DFT-PBEsol run on Ga₃SbPAs [#6], 2 + 2 superlattice finished: avg. distance from P to its 4 NNs = 2.391 Å, avg. distance from Sb to its 4 NNs = 2.602 Å
DFT-PBEsol run on AlGa₃N₂SbP [#8], 1 + 1 superlattice finished: avg. distance from P to its 4 NNs = 2.336 Å, avg. distance from Sb to its 4 NNs = 2.708 Å
DFT-PBE run on CuCoAs₂P₂ [#1], 4 + 4 superlattice finished: avg. distance from P to its 4 NNs = 2.297 Å